Calculated properties

Crystal	System	Method	Remark	Thermochemical threshold energy at 0 K [eV]
the gas-phase dissociative ionization e⁻ + TiF2 → TiF⁺ + F + 2 e⁻	-	ωB97M-V//ωB97X-D3(BJ)	not checked against measurements	13.21
reaction SiF(OH)(g) + e⁻ → Si(OH)⁺(g) + F(g) + 2e⁻	-	CCSD(T)//ωB97X-D3(BJ)	not checked against measurements	13.16
the gas-phase dissociative electron attachment e⁻ + SOI2 → SI2⁻ + O	-	ωB97M-V//ωB97X-D3(BJ)	not checked against measurements	1.57
reaction SiH2(OH)2(g) + e⁻ → SiH(OH)2⁺(g) + H(g) + 2e⁻	-	B2GP-PLYP-D3(BJ)//ωB97X-D3(BJ)	not checked against measurements	10.73
the gas-phase dissociative electron attachment e⁻ + Sn(vinyl) → Sn⁻ + C2H3	-	CCSD(T)//ωB97X-D3(BJ)	not checked against measurements	1.39
electron-induced loss of a singly charged fluorine cation from gas-phase GaF2(OH) leaving neutral GaF(OH) and 2 free electrons	-	B2GP-PLYP-D3(BJ)//ωB97X-D3(BJ)	not checked against measurements	22.61
reaction CF3NF2(g) + e⁻ → NF2CF2⁺(g) + F(g) + 2e⁻	parent molecule: pentafluoromethylamine	r²SCAN-D4//ωB97X-D3(BJ)	-	13.96
gas-phase electron-impact dissociative ionization MoHF5 + e⁻ → MoHF4⁺ (rearranged) + F + 2e⁻	-	B2GP-PLYP-D3(BJ)//ωB97X-D3(BJ)	not checked against measurements; lacks the spin-orbit correction	12.76